Computed values

## wz-ZnO with a cation-site Cd concentration of 50%, zero stress, one Zn24Cd24O48 special quasirandom structure (SQS)
r2SCAN+rVV10 results
remark: the gap is narrow, which makes responses unsure
mean Z* of Zn normal to the c axis: 2.20 e
average Born effective charge of Zn, ∥ c: 2.20 e
mean Z* of Cd normal to the c axis: 2.28 e
average Born effective charge of Cd, ∥ c: 2.28 e
mean Z* of O normal to the c axis: -2.24 e
average Born effective charge of O, ∥ c: -2.24 e